Q: What does PET-MAD (a learned potential) give for the Mo Σ11(332) grain boundary?
A: The γ_GB is 1.784 J/m² and the excess volume ΔV/A is 0.170 Å.

Task: estimate the r²SCAN (VASP, free layers: 2, k points: 12, layers: 4, spin orbit: False) result for O* on the Ir(111)-supported Pt monolayer with +2% applied strain.
Answer: O adsorption energy at 1/4 ML coverage -0.86 eV and frequency of the oxygen vibration normal to the surface at 1/4 ML coverage 465 1/cm

Q: What does HSE06 (our DFT code, free layers: 2, k points: 12, layers: 4, vacuum ang: 18) give for O on Ti(0001) under +1% strain?
A: The O adsorption energy at 1/4 ML coverage is -6.42 eV and the adsorbate-induced work function change at 1/4 ML is -0.33 eV.

Q: What does DFT-r2SCAN give for the Ru grain boundary on (10-13) with its tightly packed Ru atom replaced by O?
A: The excess volume ΔV/A is 0.597 Å and the specific resistance γ_R is 0.576 fΩ m².

Q: What does r²SCAN (our DFT code, free layers: 2, k points: 12, layers: 6) give for oxygen on a monolayer of Co on Rh(111) at -4% strain (remark: may be unconverged)?
A: The adsorbate-induced work function change at 1/4 ML is 0.42 eV.

Q: What does HSE06 + SOC give for B for Si in plane 4 (site 2, with 4 Si as neighbours) at a contact of amorphous Ti0.50Si0.50 on Si, sample 22?
A: The bulk-to-site segregation energy is -0.46 eV and the shift in the Schottky barrier for electrons is 0.930 eV.

Q: What does r²SCAN (CP2K, on a learned potential's structure, mesh ang: 28, transmission mesh ang: 130) give for a Σ9(221) GB in rhodium with B (site 1), O (site 2) and S (site 3) interstitials?
A: The specific resistance γ_R is 0.83 fΩ m².

Task: estimate the MP2 (PySCF) result for the SiCl2 + H3Ge–Cl insertion reaction.
Answer: insertion barrier height 35.64 kJ/mol

Task: estimate the r²SCAN (CP2K, on a learned potential's structure, mesh: 2) result for the elementary S diffusion step along Si(+1)–O–Si(+4) at crossing 28 (150° Si–O–Si angle) of the model A Si(110)–SiO2 boundary.
Answer: migration barrier height ΔE_m 1.79 eV

Task: estimate the r²SCAN (our DFT code, on a learned potential's structure, mesh ang: 24, spin orbit: True) result for Ir Σ11(113) with H_i at GB site 1.
Answer: ΔE_seg per defect -0.37 eV and γ_GB 0.0900 J/m²

Task: estimate the r²SCAN (our DFT code, four layers) result for O* on the Pt(111)-supported Rh monolayer with -1.3% applied strain.
Answer: O adsorption energy at 1/4 ML coverage -2.68 eV and adsorbate-induced work function change at 1/4 ML 0.38 eV

Q: What does ωB97M-V (PySCF, def2-TZVPD) give for the insertion of SiCl2 into the H3Si–NH2 bond?
A: The ΔE_r is -151.11 kJ/mol.